Calculated properties

With harmonic transition-state theory on rev-vdW-DF2, we obtain for the reaction HF* → F* + H* on Si-terminated TaSi2(10-12) precovered with 19.6 F per nm² (1.53 nm² cell) (remark: this method missed its lab check on clean surfaces' barriers; the layer has a lower arrangement that the search missed; the surface itself rearranges; counts from the reactant's rearranged layer; the top may be too high, as its layer is in a higher form than the reactant's; may include a further rebuilding of the surface; a lower path, on which other bonds change too, may exist) a log10(s_r) at 300 °C, with s_r the reactive sticking coefficient without blocking by the layer of -16.5. Calculations on an O atom (bonded to 1 B at 1.37 Å and 1 Al at 1.77 Å with an angle of 119°; bonded to the added B; 2.5 Å into the amorphous Al2O3 from the electrode's outer plane) at interstitial B (1.2 Å outside the electrode's outer plane) in a stack of amorphous Al2O3 between Mo(110) electrodes with 6.2 more O per nm² with PBEsol ΔSCF on r2SCAN geometries (remark: atoms' shifts narrowly missed their lab check; one small model of the interface; the stack has a lower, rebuilt form; includes a wider rearrangement of the stack; atoms move off their sites; the shift's zero is unsure by a few tenths of an eV) yield an O 1s binding energy shift with respect to the average in defect-free amorphous Al2O3 at 3–5.5 Å from the metal of -0.55 eV, an initial-state component of the O 1s CLS vs. the mean line in defect-free a-Al2O3 at 3–5.5 Å from the metal of 0.21 eV and a total minus initial-state O 1s binding-energy shift, both referenced to the average 3–5.5 Å from the metal in amorphous Al2O3 without the defect of -0.76 eV. With r2SCAN with semicore states, we obtain for the 54 In atoms in amorphous InGaO_x (In/Ga = 3/1) (defect-free, quenched sample 7) (remark: such values missed their lab check, which had only other elements; a learned potential made the glass) a mean abs(C_Q) of In-115 over all sites of 233 MHz, a ¹¹⁵In QCC C_Q (mean magnitude over the 3 atoms with an oxygen coordination number of 4) of 296 MHz, a ¹¹⁵In QCC C_Q (mean magnitude over the 16 atoms with an oxygen coordination number of 5) of 235 MHz, a ¹¹⁵In QCC C_Q (mean magnitude over the 32 atoms with an oxygen coordination number of 6) of 231 MHz and a ¹¹⁵In QCC C_Q (mean magnitude over the 3 atoms with an oxygen coordination number of 7) of 194 MHz. Calculations on m-phase HfO2 (P21/c) containing barium at 3.12% and tantalum at 6.25% of all cations (stress-free, one quasi-random Hf29Ta2BaO64 cell) with LDA (remark: not checked against measurements) yield a min(a_pc, b_pc, c_pc) of 5.064 Å, a median of the three pseudocubic lattice parameters of 5.159 Å and a longest pseudocubic axis of 5.213 Å. With PBE0-D3(BJ)/SMD//B3LYP-D4, we obtain for aqueous-phase scission of the silicon–germanium bond in SiH2(GeH3)-GeH3 (a molecular model for SiGe) by the F⁻ ion (1 further explicit water, etchant at 1 mol/L, associative path) (remark: this method missed its lab check; with so few waters the separated reactants lie too high, so the etchant seems too reactive) a G_rel of the reactant complex (RC) at 25 °C, with the infinitely separated reactants set to zero of 28.5 kJ mol⁻¹, an activation free energy from the separated reactants to the first transition state (Si–F bond formation) at 25 °C of 33.9 kJ mol⁻¹, a G(first intermediate, adduct) − G(separated reactants) at 25 °C of 9.0 kJ mol⁻¹, a relative Gibbs energy ΔG of INT2 (bond cleaved, incoming group bound to the central atom, 25 °C, separated reactants as zero) of 31.5 kJ mol⁻¹, an INT3 free energy at 25 °C referenced to infinitely separated reactants (after bond scission, with a new group on the reaction center) of 40.0 kJ mol⁻¹ and a ΔG(isolated reactants → H-transfer TS4) at 25 °C of 48.7 kJ mol⁻¹. With r2SCAN ΔSCF, we obtain for interstitial Rh in 4H-SiC [P63mc] (4H polytype, charge -1, atom: Si with 4 C at 1.86 to 2.00 Å and 1 Rh at 2.29 Å, 2.3 Å from the defect) (remark: such values missed their lab check; the frozen core may make Si's shifts 10 to 20% too large) a Si 2p binding energy shift with respect to the corresponding site in the pristine bulk of -0.48 eV, a Si 2p core-level binding energy shift relative to the average over Si sites in the perfect crystal of -0.47 eV, an initial-state contribution to the Si 2p core-level shift relative to the same site in the perfect crystal of -0.33 eV and a ΔE_B(Si 2p) due to final-state effects (vs. the same site in the pristine host) of -0.15 eV. Calculations on a tungsten dopant on a gallium site in luzonite AlAs4Ga3 (an ordered alloy) with DD-RSH-CAM yield a most positive stable charge state of 1 e and a lowest thermodynamically stable charge state of -1 e. Calculations on the band of the Hf-O stretch of OH bonded to three Hf (one mode per cell) at the reacting site after the step O-H* + HfCl4 → O-HfCl3* + HCl on OH-terminated monoclinic HfO2(001) (7.6 bridging OH nm⁻²) (1.1 nm² cell) with r2SCAN+rVV10 (remark: the product may have lower forms; less sure, as it couples to atoms that were held) yield an assigned motion's contribution to the vibrational band of 58 %. Calculations on the reaction Zn-O + CH3OH → Zn-OCH3 + H-O of one molecule with one Zn-O bond in vitreous Zn2SiO4 (at one 2.11 Å bond picked as typical, with the attacked Zn bonded to 4 O, and the leaving O to 1 Si and 3 Zn at angles of 83°, 85° and 125° to the bond, at the transition state) with r2SCAN+rVV10 (remark: a learned potential made the glass; other bonds change too; a higher saddle may lie on the way) yield a net charge on the attacked Zn by Bader partitioning of 1.40 e, a q_Bader(leaving O) of -1.49 e, a Bader charge of the oxygen from the molecule of -1.23 e and a Bader effective charge of the H atom that undergoes transfer of 0.63 e. With a mean-field microkinetic model on r2SCAN+rVV10//rev-vdW-DF2 (worse than guessing on published processes), we obtain for W growth on W(110) by thermal ALD, half-cycle A: WBr5, half-cycle B: SiH4 (doses: 10 Pa for 2 s then 100 Pa for 10 s, with 5 s purges) (remark: this model missed its lab check; self-limited growth) a net GPC (W, 300 °C) of 9.2 atoms/nm² and a net GPC (W, 400 °C) of 9.8 atoms/nm². Calculations on copper dialuminide (CuAl2) [I4/mcm] (C16 structure, in tension along [110], other stresses relaxed) with r2SCAN yield an ε_trans along [001] at ε_axial = +1% of -0.3 % and an ε_trans along [001] at ε_axial = +2.5% of -0.6 %. With LC-ωPBE-D3(BJ)/SMD//B3LYP-D4, we obtain for the wet-etch step in which aqueous HF2⁻ and NH4⁺ together break the Si-N bond of the SiCN model Si(CH3)(OH)2-NHSiH3 (3 further explicit waters, etchant at 1 mol/L, its parts already together, associative path) (remark: this method missed its lab check) a G_rel of the reactant complex (RC) at 25 °C, with the infinitely separated reactants set to zero of 27.1 kJ mol⁻¹, an activation free energy from the separated reactants to the first transition state (Si–F bond formation) at 25 °C of 60.8 kJ mol⁻¹, a G(first intermediate, adduct) − G(separated reactants) at 25 °C of 54.5 kJ mol⁻¹, a TS2 free energy referenced to the free reactants (H-transfer step, T = 25 °C) of 57.8 kJ mol⁻¹, a G(INT2, adduct) − G(separated reactants) at 25 °C of 17.8 kJ mol⁻¹ and a product-complex free energy at 25 °C, referenced to the free reactants of -21.6 kJ mol⁻¹. Calculations on the band of the rock of CH2 bonded to C and N (mixed with the rock of CH3 bonded to C; the 2nd highest in wavenumber of 3 such; one mode per cell) at the reacting site after the step O-H* + Hf(NEt2)4 → O-Hf(NEt2)3* + HNEt2 on hydroxylated α-cristobalite SiO2(101) (single silanols, 4.9 OH/nm²) (1.6 nm² cell) with PBEsol (remark: not checked against measurements; the product may have lower forms) yield an IR intensity per cell with the field normal to the surface of 0.2 km/mol. Calculations on a Zn atom (bonded to 4 O at 1.89 to 2.01 Å) (the lower in coupling of 2 such) in amorphous GaZnO_x (Ga/Zn = 5/1) (defect-free, quenched sample 5) with r2SCAN with semicore states (remark: such values missed their lab check; a learned potential made the glass) yield a ⁶⁷Zn quadrupole coupling C_Q (eQV_zz/h) of -24.7 MHz. Calculations on a surface O atom (bonded to 3 Al, and to B of the adsorbate; level with the adsorbate-free surface's top heavy atom) beside intact adsorbed BH3 on bare (0001) surface of α-Al2O3 (coverage 0.73 per nm²) with r2SCAN ΔSCF on r2SCAN+rVV10 geometries (remark: its lab check passed, but had no case like this) yield a binding energy E_b of the oxygen 1s level with respect to the vacuum level of the surface without adsorbates (calibrated to one measured line) of 536.87 eV, an O 1s binding energy shift relative to the substrate peak of 1.53 eV, an O 1s XPS shift due to initial-state effects, measured from the substrate's own peak of 1.14 eV and a core-hole screening contribution to the O 1s BE shift relative to the substrate signal of 0.39 eV. With PBEsol ΔSCF on r2SCAN+rVV10 geometries, we obtain for a C atom (in C3H9Si; bonded to 3 H and Si; one of 3 alike) of the adsorbed product of the step O-H* + SiMe3(NMe2) → O-SiMe3* + HNMe2 on monoclinic ZrO2(001) hydroxylated to 7.5 bridged OH groups/nm² (coverage 0.93 per nm²) (remark: its lab check passed, but had no case like this; the product may have lower forms) a binding energy E_b of the carbon 1s level with respect to the vacuum level of the surface without adsorbates (calibrated to one measured line) of 288.93 eV. With HSE06, we obtain for substitutional C on an O site with added H near the amorphous HfO2/amorphous In2O3 interface (6.4 Å into the amorphous In2O3 from interface 1) (remark: one site in one model; includes a wider rearrangement of the stack; an unsure charge correction; its depth differs with its charge; not checked against measurements) a binding energy with respect to atomic H (positive = exothermic binding) at E_F = E_V of amorphous In2O3 of 5.59 eV, a hydrogen binding energy (positive when bound, relative to the free atom) for a midgap Fermi level in amorphous In2O3 of 4.57 eV and a binding energy E_b referenced to an isolated H atom, positive for a bound state, for the Fermi level at the conduction band minimum of amorphous In2O3 of 3.56 eV. Calculations on dissociation of adsorbed CH3N into CH3* and N* on Al-terminated Ni2Al3(10-11) with r2SCAN+rVV10//rev-vdW-DF2 (remark: the same calculation in rev-vdW-DF2 missed its lab check) yield an E_a from the adsorbed reactant of 1.53 eV. Calculations on a carbon dopant on an aluminum site in aluminum nitride (AlN) (net spin 0 μB at charge +1 and 1 μB at charge 0) with HSE06 (remark: one vibration describes it poorly; from an extrapolated curve; such barriers missed their lab check, and real ones can be far lower) yield a height of the crossing point above the initial-state minimum in the configuration coordinate diagram, electron capture at q = +1 of 0.14 eV, a non-radiative electron-capture barrier by Marcus theory, starting from charge state +1 of 0.01 eV, a height of the crossing point above the initial-state minimum in the configuration coordinate diagram, hole capture at q = 0 of 2.32 eV and a Marcus hole-capture barrier, q = 0 of 0.48 eV. Calculations on an O atom (bonded to 2 Ga; 3.26 Å from the defect) at an O vacancy (charge +2; the missing O was bonded to 2 In and 1 Ga; nearest metals In at 2.2 Å, Ga at 2.8 Å, In at 3.0 Å, Zn at 3.2 Å and Ga at 3.3 Å) in a-In–Ga–Zn–O with cation ratio In:Ga:Zn = 1:3:2 with HSE06 on r2SCAN geometries (remark: such values missed their lab check; a learned potential made the glass) yield a ¹⁷O quadrupolar coupling constant C_Q of -5.40 MHz. With r2SCAN+rVV10, we obtain for initially bare rutile SnO2(110), after adsorbing 2.3 HF per nm² (1.29 nm² cell) (remark: sensitive to the slab's thickness) a vacuum potential energy step change from the unmodified surface, relative to the deep-slab potential of 0.11 eV. With PBEsol at r2SCAN's lattice, we obtain for a carbon dopant on an oxygen site next to a scandium dopant on a hafnium site in HZO (HfZrO4) [Pc] (polar orthorhombic phase, Hf and Zr in alternate (001) planes, charge +1, at a 3-fold site of O, C1 symmetry, local vibrational mode: the only one, mainly a stretch of O-C) (remark: its lab check passed, but had no case like this; the structure may be metastable in r2SCAN; the ground state's spin is unsure) a harmonic mode frequency ω (96-site supercell, Brillouin zone sampled at one point) of 982 cm-1. With r2SCAN+rVV10, we obtain for an S atom (in F4S, which has no bond to the surface; bonded to 4 F) of reacted SF6 (split into F4S (with no bond to the surface) and 2 × F (on Si)) on Si(100)-2×1 surface saturated with H–Si–Si–NH2 dimers, all oriented the same way within a row (coverage 0.85 per nm²) (remark: other products may be lower) a shortest S–F bond of 1.57 Å, a maximum bond distance r_max(S–F) of 1.70 Å and a height h above the top non-H atom of the adsorbate-free slab of 1.9 Å. Calculations on an O atom (bonded to 1 In and 2 Ga at 1.93 to 2.14 Å) in a-In–Ga–Zn–O with cation ratio In:Ga:Zn = 1:4:1 (defect-free, quenched sample 5) with LAK on r2SCAN geometries (remark: such values missed their lab check; a learned potential made the glass) yield a ¹⁷O quadrupolar coupling constant C_Q of 5.47 MHz. With HSE06 ΔSCF on r2SCAN geometries, we obtain for a germanium dopant on a lanthanum site next to a nitrogen dopant on an oxygen site in hexagonal lanthanum oxide [P-3m1] (charge +2, on the O site with 4 La at 2.37 to 2.45 Å, atom: Ge with 3 O at 1.79 to 1.81 Å and 1 N at 1.86 Å, part of the defect) (remark: such values missed their lab check) a Ge 2p XPS chemical shift vs. Ge on the La site (q = +1) of -0.21 eV. Calculations on 2,4-pentanedione (enol tautomer) on bare Nb(110) (coverage 0.81 per nm², intact) with vdW-DF2 (remark: at best metastable, as a reacted form is lower in r2SCAN+rVV10) yield a shortest bond from adsorbate O to surface Nb of 2.23 Å. Calculations on 4H-SiC (P63mc) with Zn on 2.78% of the C sites (1.3×10²¹ cm⁻³) (periodic array of neutral dopants, site beside 4 Si (hexagonal), at the undoped r2SCAN lattice, site symmetry 3m) with r2SCAN (remark: not checked against measurements; another form is close in energy, and other methods may prefer it) yield an average first-shell distance around zinc of 2.150 Å, a minimum nearest-neighbor bond length d_min of Zn of 2.117 Å, a longest first-neighbour distance around the zinc atom of 2.161 Å, a displacement Δr of Zn relative to the host lattice site of 0.08 Å, a ⟨d_NN⟩ of the replaced atom in the pure host of 1.886 Å and a mean stress-free linear lattice strain of 0.679 %. With harmonic transition-state theory on rev-vdW-DF2, we obtain for the reaction Rh(EtCp)(chd)* → Rh(cyclo[C(CHCH3)CHCHCHCH])(chd)* + H* on Rh(111) precovered with 7.6 O per nm² (1.57 nm² cell, chd: 1,3-cyclohexadiene) (remark: this method missed its lab check on clean surfaces' barriers; the layer has a lower arrangement that the search missed; the barrier may be too high, as the path starts above the reactants' lowest state; counts from the reactant's rearranged layer; the top may be too high, as its layer is in a higher form than the reactant's; the search may have missed a lower arrangement of the layer; any barrier to entering the layer is left out; may be too fast, as any rise to the separated fragments isn't counted) a log10(s_r) at 300 °C, with s_r the reactive sticking coefficient without blocking by the layer of -0.2. With PBEsol on r2SCAN geometries, we obtain for Hf on Ta's site in amorphous Ta50C25N25 (mean over sites) (remark: not checked against measurements; a learned potential made the glass; sites were chosen for an easy hop of the host's atom) a binding energy of the solute–V_Ta pair at neighbouring sites (positive = bound) of 0.23 eV, a vacancy exchange barrier with a neighboring Ta vacancy of 0.73 eV and a Q − Q_self for the vacancy hop, with Ta as the self-diffusing atom (barrier difference less binding) of -0.82 eV. Calculations on a gold dopant on a germanium site in cristobalite-like germanium diselenide [I-42d] (in the growth that favours it most, with chemical potentials relative to the elements of -0.18 eV for Au and -0.9 eV for Ge) with r2SCAN+rVV10 with HSE06 band edges (remark: not checked against measurements) yield a defect formation energy of the -3 charge state for E_F at the valence band edge of 6.53 eV and an energy of defect formation with the Fermi level at the gap centre of 1.39 eV. With r2SCAN, we obtain for vacancy-mediated osmium diffusion in titanium disilicide (TiSi2) [Cmcm] (on Ti's site, paired with a vacancy of Ti, axes a < c < b, rich limits set by the pure elements or spontaneous vacancies, ignoring other compounds) (remark: this method missed its lab check; an upper bound; diffusion in real samples may be far faster) an activation energy of diffusion with equilibrium vacancies, Ti-rich of 6.82 eV and an activation energy of diffusion with equilibrium vacancies, Si-rich of 5.42 eV. Calculations on interstitial Fe in IrSi [Pnma] with r2SCAN yield a net Bader charge of iron of -0.20 e, a μ(Fe) of 1.79 μ_B, an Ω_rel of 12.2 Å^3, a minimum Fe-Si distance of 2.19 Å and a minimum Fe-Ir distance of 2.50 Å.